DFT results

## Mg4PbBi (P4/mmm)
r²SCAN results
density: 5.08 g/cm³
cohesive energy: 2.11 eV/atom
states at Fermi level: 0.463 per eV per atom

## K2SnTe5 (I4/mcm, #140)
r²SCAN results
density: 4.84 g/cm³
energy above competing phases: -16 meV/atom
cohesive energy: 2.69 eV/atom
experiment: density 5.08 g/cm³ (tetragonal, direct density measurement)

## LuNi2 (Imma)
r²SCAN results
density: 10.44 g/cm³
cohesive energy: 4.91 eV/atom
states at Fermi level: 0.744 per eV per atom

## As2TeSeS (P1)
r2SCAN+D4 results
density: 4.40 g/cm³
energy above competing phases: 57 meV/atom

## AgZnF5 (C2/c, #15)
r²SCAN results
density: 4.65 g/cm³
energy above competing phases: 6 meV/atom
cohesive energy: 3.03 eV/atom

## Cs4RbCl5 (I4/m)
GGA-PBE results
density: 3.07 g/cm³
energy above competing phases: 3 meV/atom
cohesive energy: 3.08 eV/atom

## PdBeSi (P-62m, #189)
r²SCAN results
density: 6.26 g/cm³
cohesive energy: 4.25 eV/atom
states at Fermi level: 0.44 per eV per atom

## Ti2NbB6 (P6/mmm, #191), nonmagnetic calculation
r²SCAN results
density: 5.35 g/cm³
cohesive energy: 6.89 eV/atom
states at Fermi level: 0.23 per eV per atom

## Hf3Ti2N4Cl2 (P-3m1, #164)
GGA-PBE results
density: 8.03 g/cm³
energy above competing phases: 30 meV/atom
cohesive energy: 6.53 eV/atom
states at Fermi level: 0.44 per eV per atom

## CBTSe (BaCu2SnSe4) (Ama2, #40)
r²SCAN results
density: 5.43 g/cm³
energy above competing phases: -1 meV/atom
cohesive energy: 3.78 eV/atom
experiment: density 5.501 g/cm³ (orthorhombic, X-ray density)

## YbOs2Si2 (I4/mmm, #139)
r²SCAN results
density: 12.18 g/cm³
energy above competing phases: -89 meV/atom
cohesive energy: 6.20 eV/atom
states at Fermi level: 1.04 per eV per atom

## GdPtGe (Pnma, #62)
r²SCAN results
density: 11.89 g/cm³
cohesive energy: 5.70 eV/atom
states at Fermi level: 0.44 per eV per atom